Simulation summary

## Ti₃Te (Pm-3m, cubic)
HSE06 hybrid DFT results
remark: doubtful: it includes the strain energy of another functional's geometry
formation energy: -0.35 eV per atom

## K₂AlGaTe₄ (I-42m, tetragonal)
BEEF-vdW results
formation energy: -0.77 eV per atom

## In4Al3P7 (R3m)
r2SCAN+D3(BJ)-ATM+SOC results
formation energy: -0.49 eV per atom

## CsBeP (P6₃/mmc, hexagonal)
PET-OMAD-S (machine-learned potential) results
formation energy: -0.37 eV per atom